DFT results

crystal	functional	remark	result
isolated Co adatom at the A step of stepped Cu(111) (square microfacet)	transition-state theory on PBEsol with r²SCAN+rVV10's prefactor	the same calculation in r2SCAN+rVV10 missed its lab check on barriers	hop frequency per pathway along the bottom of the step at 25 °C 240000 s⁻¹; hop frequency per pathway along the bottom of the step at 100 °C 6.9e+06 s⁻¹; hop frequency per pathway along the bottom of the step at 250 °C 3.1e+08 s⁻¹; hop frequency per pathway along the bottom of the step at 400 °C 2.6e+09 s⁻¹
a single Mo adatom at a close-packed step of Rh(100)	transition-state theory on RPBE with PBEsol's prefactor	the same calculation in r2SCAN+rVV10 missed its lab check on barriers	hop frequency per pathway along the bottom of the step at 25 °C 0.0012 s⁻¹; hop frequency per pathway along the bottom of the step at 100 °C 1.7 s⁻¹; hop frequency per pathway along the bottom of the step at 250 °C 6300 s⁻¹; hop frequency per pathway along the bottom of the step at 400 °C 610000 s⁻¹
homoepitaxial Mo adatom at a close-packed step of Mo(110), Ni solute atoms sitting in every other site of the step edge	transition-state theory on r²SCAN+rVV10 with PBEsol's prefactor	this method missed its lab check on barriers; the adatom is metastable, as it's lower once it enters or rearranges the surface; the slab's magnetism may be an artefact; the added element's arrangement is assumed	hop frequency per pathway along the bottom of the step at 25 °C 4.7 s⁻¹; hop frequency per pathway along the bottom of the step at 100 °C 1100 s⁻¹; hop frequency per pathway along the bottom of the step at 250 °C 590000 s⁻¹; hop frequency per pathway along the bottom of the step at 400 °C 1.9e+07 s⁻¹
isolated Cu adatom at the B-type step (triangular microfacet) on Al(111)	transition-state theory on r²SCAN+rVV10	this method missed its lab check on barriers	hop frequency per pathway along the bottom of the step at 25 °C 16000 s⁻¹; hop frequency per pathway along the bottom of the step at 100 °C 730000 s⁻¹; hop frequency per pathway along the bottom of the step at 250 °C 5.7e+07 s⁻¹; hop frequency per pathway along the bottom of the step at 400 °C 6.4e+08 s⁻¹
single ruthenium adatom at a B step with a triangular microfacet on Ru(0001), with Ag in every third edge site	transition-state theory on r²SCAN+rVV10 with PBEsol's prefactor	this method missed its lab check on barriers; the adatom is metastable, as it's lower once it enters or rearranges the surface; the program warned about an electronic state; functionals disagree on its spin; the slab's magnetism may be an artefact; the added element's arrangement is assumed	hop frequency per pathway along the bottom of the step at 25 °C 2.1e-05 s⁻¹; hop frequency per pathway along the bottom of the step at 100 °C 0.054 s⁻¹; hop frequency per pathway along the bottom of the step at 250 °C 410 s⁻¹; hop frequency per pathway along the bottom of the step at 400 °C 58000 s⁻¹
single Ir adatom at an Ti-substituted B-type step of Ir(111), with every second edge atom replaced by Ti	transition-state theory on RPBE with r²SCAN+rVV10's prefactor	the same calculation in r2SCAN+rVV10 missed its lab check on barriers; the adatom is metastable, as it's lower once it enters or rearranges the surface; the added element's arrangement is assumed	hop frequency per pathway along the bottom of the step at 25 °C 0.041 s⁻¹; hop frequency per pathway along the bottom of the step at 100 °C 21 s⁻¹; hop frequency per pathway along the bottom of the step at 250 °C 25000 s⁻¹; hop frequency per pathway along the bottom of the step at 400 °C 1.3e+06 s⁻¹
single Re adatom at an A-type step on Re(0001)	transition-state theory on PBEsol with r²SCAN+rVV10's prefactor	the same calculation in r2SCAN+rVV10 missed its lab check on barriers	hop frequency per pathway along the bottom of the step at 25 °C 2.3e-07 s⁻¹; hop frequency per pathway along the bottom of the step at 100 °C 0.0016 s⁻¹; hop frequency per pathway along the bottom of the step at 250 °C 36 s⁻¹; hop frequency per pathway along the bottom of the step at 400 °C 9600 s⁻¹
single copper adatom at a close-packed step of W(110)	transition-state theory on r²SCAN+rVV10	this method missed its lab check on barriers; the slab's magnetism may be an artefact	hop frequency per pathway along the bottom of the step at 25 °C 400000 s⁻¹; hop frequency per pathway along the bottom of the step at 100 °C 9.5e+06 s⁻¹; hop frequency per pathway along the bottom of the step at 250 °C 3.5e+08 s⁻¹; hop frequency per pathway along the bottom of the step at 400 °C 2.6e+09 s⁻¹
single Ni adatom at a B-type step on Ni(111)	transition-state theory on RPBE	the same calculation in r2SCAN+rVV10 missed its lab check on barriers	hop frequency per pathway along the bottom of the step at 25 °C 1.5e+06 s⁻¹; hop frequency per pathway along the bottom of the step at 100 °C 2.5e+07 s⁻¹; hop frequency per pathway along the bottom of the step at 250 °C 6.3e+08 s⁻¹; hop frequency per pathway along the bottom of the step at 400 °C 3.8e+09 s⁻¹
isolated W adatom at the A step of stepped Pt(111) (square microfacet)	transition-state theory on r²SCAN+rVV10 with PBEsol's prefactor	this method missed its lab check on barriers; the adatom is metastable, as it's lower once it enters or rearranges the surface; the program warned about an electronic state; the slab's magnetism may be an artefact; the prefactor is assumed, and may be tenfold off	hop frequency per pathway along the bottom of the step at 25 °C 4.3e-07 s⁻¹; hop frequency per pathway along the bottom of the step at 100 °C 0.0028 s⁻¹; hop frequency per pathway along the bottom of the step at 250 °C 62 s⁻¹; hop frequency per pathway along the bottom of the step at 400 °C 16000 s⁻¹
isolated Ag adatom at the A step of stepped Co(0001) (square microfacet)	transition-state theory on r²SCAN+rVV10 with RPBE's prefactor	this method missed its lab check on barriers	hop frequency per pathway along the bottom of the step at 25 °C 4.8e+09 s⁻¹; hop frequency per pathway along the bottom of the step at 100 °C 1.6e+10 s⁻¹; hop frequency per pathway along the bottom of the step at 250 °C 6.2e+10 s⁻¹